When SnCs2BrCl3I2 (Fmm2) (+1% biaxial strain in the (100) plane) is calculated with HSE06 hybrid DFT, the calculated Eg (direct) is 1.889 eV.
We ran r2SCAN meta-GGA on In5AsSb4 (R3m) and found that its mean atomic volume is 33.9 Å^3/atom.